PBEsol ΔSCF on r2SCAN+rVV10 geometries predicts that a Si atom (bonded to 3 C and N) of intact adsorbed SiMe3(NEt2) on dehydrated a-SiO2 surface carrying free OH groups (1.4 per nm²) alongside strained, exposed Si atoms (adsorbed at an areal density of 0.69/nm²) (remark: not checked against measurements; one small patch, and a learned potential made the glass; the surface is metastable, as it has a lower form) has a core-level Si 2p3/2 binding-energy shift (relative to Si bonded to N and 3 C in gaseous SiMe3(NEt2)) of 1.39 eV. r2SCAN ΔSCF on r2SCAN+rVV10 geometries predicts that a Si atom (in C3H9Si; bonded to 3 C, and to O of the surface) of reacted SiMe3Cl (split into C3H9Si (on O) and Cl (on Hf)) on hydroxylated monoclinic HfO2 (001) facet with 7.6 μ-OH groups per nm² (adsorbed at an areal density of 0.95/nm²) (remark: not checked against measurements; other products may be lower) has a core-level Si 2p3/2 binding-energy shift (relative to Si bonded to 3 C and Cl in gaseous SiMe3Cl) of -1.03 eV, an initial-state part of the Si 2p3/2 shift (relative to Si bonded to 3 C and Cl in gaseous SiMe3Cl) of 0.03 eV and a final-state (screening) part of the Si 2p3/2 shift (relative to Si bonded to 3 C and Cl in gaseous SiMe3Cl) of -1.06 eV. r2SCAN ΔSCF on r2SCAN+rVV10 geometries gives a Si atom (in C4H12N2Si; bonded to 2 N, and to O and Ru of the surface) of reacted SiH2(NMe2)2 (split into C4H12N2Si (on O and Ru) and 2 × H (on Ru)) on (0001) face of ruthenium with 25% of its hcp hollows filled by oxygen in a 2×2 superstructure (adsorbed at an areal density of 0.99/nm²) (remark: not checked against measurements; other products may be lower) a core-level Si 2p3/2 binding-energy shift (relative to Si bonded to 2 H and 2 N in gaseous SiH2(NMe2)2, after adding the adsorbate-free surface's work function) of -0.69 eV, an initial-state part of the Si 2p3/2 shift (relative to Si bonded to 2 H and 2 N in gaseous SiH2(NMe2)2, after adding the adsorbate-free surface's work function) of 1.86 eV and a final-state (screening) part of the Si 2p3/2 shift (relative to Si bonded to 2 H and 2 N in gaseous SiH2(NMe2)2, after adding the adsorbate-free surface's work function) of -2.55 eV. r2SCAN ΔSCF on r2SCAN+rVV10 geometries predicts that a Si atom (in C2H6ClSi; bonded to 2 C and Cl, and to Si of the surface) of reacted SiMe2Cl2 (split into C2H6ClSi (on Si) and Cl (on Si)) on clean Si(100)-p(2×2) surface with asymmetric dimers (adsorbed at an areal density of 0.85/nm²) (remark: not checked against measurements; other products may be lower) has a core-level Si 2p3/2 binding-energy shift (relative to Si bonded to 2 C and 2 Cl in gaseous SiMe2Cl2) of -2.27 eV, an initial-state part of the Si 2p3/2 shift (relative to Si bonded to 2 C and 2 Cl in gaseous SiMe2Cl2) of -0.23 eV and a final-state (screening) part of the Si 2p3/2 shift (relative to Si bonded to 2 C and 2 Cl in gaseous SiMe2Cl2) of -2.04 eV.